Simulation summary

HfAgGe2 in P4/nmm, (100) surface, 7.7 Å film / rev-vdW-DF2 / calculated energy band gap: 0.00 eV